Calculated properties

According to r2SCAN, Pt<sub>2</sub>AlGe (Pmc2<sub>1</sub>) (remark: doubtful: the cell and its end members may not have kept one structure) has a formation energy referenced to the Pnma phases of PtGe and PtAl of -34.80 meV per atom.